Simulation summary

We ran r2SCAN with spin–orbit coupling on hole-type charge carriers in K2CdPb (space group Cmcm) (remark: The undoped crystal's own electrons and holes change the coefficient by 10 μV/K or more up to 10¹⁸ per cm³ at 300 K, up to 10²⁰ at 600 K and up to 10²⁰ at 900 K, and the second set's often at heavier doping and lower temperature too. Those values, of which some even have their sign reversed, hang on the gap, and on giving electrons and holes the same relaxation time. r2SCAN usually makes a gap too narrow. HSE06 gives these bands a gap of 0.36 eV) and found that its maximum power factor divided by relaxation time at room temperature is 21 ×10¹⁰ W/(m K² s), its maximum power factor divided by relaxation time at 600 K is 37 ×10¹⁰ W/(m K² s) and its maximum power factor divided by relaxation time at 900 K is 42 ×10¹⁰ W/(m K² s). When GeOF2 (space group Pnna) is calculated with r2SCAN+rVV10, the maximum phonon wavenumber is 916 cm^-1, the first moment of the normalized phonon density of states is 361 cm^-1, the first-moment Debye temperature is 693 K, the widest gap in the phonon density of states is 182 cm^-1, the vibrational energy at 0 K is 67.2 meV/atom and the cV(298 K) is 0.591 J/(g K).